Computed values

When MnAsSe (space group P21/c) is calculated with r²SCAN, the nearest-neighbour As–Se distance is 2.41 Å and the nearest-neighbour Mn–As distance is 2.59 Å.

When the rubidium sodium nickel fluoride Rb4NaNi3F12 (space group Im-3m) is calculated with r2SCAN+U, the nearest-neighbour Ni–F distance is 1.88 Å, the nearest-neighbour Na–F distance is 2.23 Å and the nearest-neighbour Rb–F distance is 2.91 Å.

When the palladium silver telluride Pd3AgTe (space group P21/m) is calculated with r²SCAN, the nearest-neighbour Pd–Te distance is 2.69 Å and the nearest-neighbour Pd–Ag distance is 2.78 Å.

We ran r2SCAN+U+rVV10 on the thallium manganese indium chloride TlMnInCl4 (space group P21/m) and found that its nearest-neighbour Mn–Cl distance is 2.34 Å, its nearest-neighbour In–Cl distance is 3.02 Å and its nearest-neighbour Tl–Cl distance is 3.15 Å.

We ran r²SCAN on the lithium manganese titanium selenide Li3Mn2TiSe6 (space group C2/m) and found that its nearest-neighbour Ti–Se distance is 2.57 Å, its nearest-neighbour Mn–Se distance is 2.64 Å and its nearest-neighbour Li–Se distance is 2.72 Å.

When BaMg6Bi4 intermetallic (space group I4/mmm) is calculated with r2SCAN+rVV10, the nearest-neighbour Mg–Bi distance is 2.93 Å and the nearest-neighbour Ba–Bi distance is 3.78 Å.

When PtCrPaO6 (space group P-31c) is calculated with r²SCAN, the nearest-neighbour Cr–O distance is 2.01 Å, the nearest-neighbour Pt–O distance is 2.04 Å and the nearest-neighbour Pa–O distance is 2.17 Å.

When Y3Ru2In intermetallic (space group P4/mmm) is calculated with r²SCAN, the nearest-neighbour Y–Ru distance is 2.91 Å and the nearest-neighbour Y–In distance is 3.28 Å.